DFT results

## TiO$_{2}$ (titanium oxide) (P3$_{1}$21), uniaxial [11$\bar{2}$0] strain of +1%
GFN1-xTB (tight binding) results
elastic strain energy: 0.245 meV atom⁻¹
σ (uniaxial, tension positive): 0.458 GPa

## ordered Ta$_{0.25}$Nb$_{0.75}$S$_{2}$ (P$\bar{6}$m2)
PET-OMat-S (machine-learned potential) results
remark: doubtful: it includes the strain energy of another functional's geometry
E$_{f}$: -1.0 eV/atom